Calculated properties

Within PBEsol, O atoms randomly occupying interstitial sites in TiSi2 (Fddd) (c = 11.9/100 per lattice site) (remark: the interstitials may not be on their most stable site; not fully relaxed) is found to have a d_min(O–O) of 2.36 Å, a shortest O–Ti distance of 1.92 Å, a shortest O–Si distance of 1.66 Å, a d_min(Ti–Ti) of 2.92 Å, a shortest Ti–Si distance of 2.37 Å and a d_min(Si–Si) of 2.29 Å. O atoms randomly occupying interstitial sites in TiSi (Pnma) (c = 3.1/100 per lattice site) was studied in PBEsol, where its d_min(O–O) equals 2.48 Å, its shortest O–Si distance equals 1.68 Å, its shortest O–Ti distance equals 1.96 Å, its d_min(Si–Si) equals 2.31 Å, its shortest Si–Ti distance equals 2.45 Å and its d_min(Ti–Ti) equals 3.02 Å. Within PBEsol, O atoms randomly occupying interstitial sites in Al (Fm-3m) (c = 12.0/100 per lattice site) is found to have a d_min(O–O) of 2.68 Å, a shortest O–Al distance of 1.77 Å and a d_min(Al–Al) of 2.66 Å. Within PBEsol, O atoms randomly occupying interstitial sites in Ru2Al3 (I4/mmm) (c = 12.0/100 per lattice site) (remark: a cell changed shape, which a film might not allow) is found to have a d_min(O–O) of 2.49 Å, a shortest O–Ru distance of 2.10 Å, a shortest O–Al distance of 1.76 Å, a d_min(Ru–Ru) of 2.56 Å, a shortest Ru–Al distance of 2.41 Å and a d_min(Al–Al) of 2.63 Å. Within PBEsol, O atoms randomly occupying interstitial sites in NiSi2 (Fm-3m) (c = 5.8/100 per lattice site) (remark: not fully relaxed) is found to have a d_min(O–O) of 2.48 Å, a shortest O–Ni distance of 1.88 Å, a shortest O–Si distance of 1.65 Å, a d_min(Ni–Ni) of 3.33 Å, a shortest Ni–Si distance of 2.13 Å and a d_min(Si–Si) of 2.31 Å. O atoms randomly occupying interstitial sites in RhAl (Pm-3m) (c = 11.8/100 per lattice site) was studied in PBEsol (remark: not fully relaxed), where its d_min(O–O) equals 2.38 Å, its shortest O–Al distance equals 1.76 Å, its shortest O–Rh distance equals 2.01 Å, its d_min(Al–Al) equals 2.69 Å, its shortest Al–Rh distance equals 2.32 Å and its d_min(Rh–Rh) equals 2.64 Å. Within PBEsol, O atoms randomly occupying interstitial sites in Ru (P63/mmc) (c = 6.2/100 per lattice site) is found to have a d_min(O–O) of 2.43 Å, a shortest O–Ru distance of 1.87 Å and a d_min(Ru–Ru) of 2.37 Å. Within PBEsol, randomly placed interstitial O atoms in Cu (Fm-3m) (12.0 per 100 lattice sites) is found to have a d_min(O–O) of 2.54 Å, a shortest O–Cu distance of 1.85 Å and a d_min(Cu–Cu) of 2.32 Å. Within PBEsol, randomly placed O atoms on N sites in TaN (P-6m2) (5.9 per 100 lattice sites, or 12% of the N sites) is found to have a d_min(O–O) of 2.86 Å, a shortest O–N distance of 2.86 Å, a shortest O–Ta distance of 2.21 Å, a d_min(N–N) of 2.87 Å, a shortest N–Ta distance of 2.17 Å and a d_min(Ta–Ta) of 2.82 Å.